r2SCAN+D4 predicts that the neutral cadmium vacancy (site 4 of 6) in Cd6HgTe7 in #1 (28-atom supercell, elemental reference states) has an E_form of 2.86 eV. PBEsol predicts that Li2Ba2ZrS5 in #12 has a directional harmonic mean hole mass ⟨1/m_h*⟩⁻¹ of 0.609 m0, a G_H of 26.38 GPa, a VRH Young's modulus of 66.32 GPa, a polycrystalline Poisson's ratio ν (Hill average) of 0.257 and a longitudinal acoustic velocity (polycrystalline average) of 4.500 km s⁻¹. r2SCAN+rVV10 gives Hf2TaSe6 in R-3 a formation energy per atom of -1.30 eV/atom. r2SCAN+D3(BJ) predicts that N substituting for Se (next to 1 Pt and 2 Sn) in VSn2PtSe8 in P2/m (1 in 16) has a density of states within about 0.4 eV of the Fermi energy of 0.352 states/eV per atom, a spin polarisation in the vicinity of the Fermi level of 45.53 %, a net spin magnetic moment per cell of 1.477 μ_B and a largest local magnetic moment (spin contribution) of 1.637 μ_B. r2SCAN gives the (110) V2Au3 surface in #129 (4.6 Å thick layer) (remark: not the ground state) a largest local magnetic moment (spin contribution) of 2.513 μ_B. HSE06 gives Y6BS5 in #12 a theoretical VBM–CBM gap of 0.00 eV. HISS predicts that a free-standing 2D crystal of HfSn2S2Se4 has an EA of 5.31 eV. HSE06 predicts that the (100) NbW2Mo4 surface in #69 (4.7 Å thick layer) has a theoretical VBM–CBM gap of 0.00 eV. LDA predicts that the neutral zirconium vacancy in ZrNi2Zn3 in #191 (36-atom supercell, elemental reference states) (remark: doubtful: it includes the strain energy of another functional's geometry) has an E_form of 4.45 eV. In the lab, undoped As2S5 (amorphous) shows an optical gap of 2.2 eV (optical absorption edge). HSE06 gives Te substituting for S (next to 2 As) in As2S5 in Fdd2 (3.33% Te) a theoretical largest energy gap near the Fermi level of 2.864 eV and a theoretical E_LUMO − E_HOMO of 2.864 eV. HSE06 gives the (010) HfZrCoSi2 surface in #12 (7.7 Å thick layer) a theoretical VBM–CBM gap of 0.00 eV. r2SCAN gives the (100) NbPd2 surface in #139 (10.0 Å thick layer) a specific surface energy of 2.52 J m⁻². r2SCAN+rVV10 gives the (010) Zr2CoGa surface in #11 (3.7 Å thick layer) a specific surface energy of 2.00 J m⁻². SCAN+rVV10 predicts that the (100) NbMo4 surface in #87 (3.5 Å thick layer) has a work function Φ of 4.35 eV. optB88-vdW predicts that the (11-20) GaAl5 surface in #187 (4.3 Å thick layer) has a work function Φ of 4.06 eV. HSE06 predicts that Fe substituting for Cu in Mg2Cu3Ge in P63/mmc (1 in 18) (remark: doubtful: it includes the strain energy of another functional's geometry) has a substitution energy E_sub of 0.59 eV. BLYP predicts that the (001) Ta3WMo8 surface in #71 (9.5 Å thick layer) has a density of states within about 0.2 eV of the Fermi energy of 0.899 states/eV per atom. BEEF-vdW gives the (100) BaPdSn3 surface in #107 (7.3 Å thick layer) a density of states within about 0.2 eV of the Fermi energy of 0.531 states/eV per atom. r2SCAN predicts that the (100) surface of SrCuPtGe2 in I-4m2 (12.9 Å film) has a density of states within about 0.2 eV of the Fermi energy of 0.425 states/eV per atom. LDA gives Zr substituting for Sc in Sc2NbSi2 in P4/mbm (1 in 12) a density of states within about 0.4 eV of the Fermi energy of 0.814 states/eV per atom. PBEsol gives the (11-20) CuPt-ordered In2PAs surface (4.2 Å thick layer) a specific surface energy of 0.51 J m⁻². HSE06 gives In2Ga4PAs5 in #8 a theoretical largest energy gap near the Fermi level of 1.061 eV and a theoretical E_LUMO − E_HOMO of 1.061 eV. r2SCAN predicts that the (100) RbNaS surface in #129 (7.0 Å thick layer) has an ionization potential of 3.81 eV. vdW-DF-cx predicts that silicon incorporated on the phosphorus sublattice (site 2 of 2) in B2PSb in #160 (1 in every 18 substituted) (remark: doubtful: it includes the strain energy of another functional's geometry) has a substitution energy E_sub of 0.27 eV. PBEsol gives a neutral O vacancy in AgCuO2 in P63/mmc (32-atom cell, from the pure elements) (remark: doubtful) an E_form of 1.16 eV. PBEsol predicts that the (0001) Mg4Zn3 surface in #176 (4.6 Å thick layer) (remark: doubtful) has a work function Φ of 3.94 eV. MACE-MPA-0 (machine-learned potential) predicts that the neutral indium vacancy in In2TeS4 in #87 (28-atom supercell, elemental reference states) has an E_form of 1.66 eV. r2SCAN predicts that Ag substituting for Mg (9-fold site) in Mg2AuGa2 in C2/m (1 in 12) has a density of states within about 0.4 eV of the Fermi energy of 0.280 states/eV per atom. HSE06 gives Mg3IrCu in Cmcm a density of states within about 0.2 eV of the Fermi energy of 0.338 states/eV per atom. HISS gives a neutral Cl vacancy in a sheet of PdCl2 (36-atom cell) an EA of 5.12 eV. PET-OMAD-S (machine-learned potential) gives hafnium incorporated on the molybdenum sublattice (next to 2 Mo and 6 V) in V3Mo4 in #148 (1 in every 16 substituted) a substitution energy E_sub of 0.52 eV. PBEsol gives IrPdCuGa in #216 a density of states within about 0.4 eV of the Fermi energy of 0.433 states/eV per atom.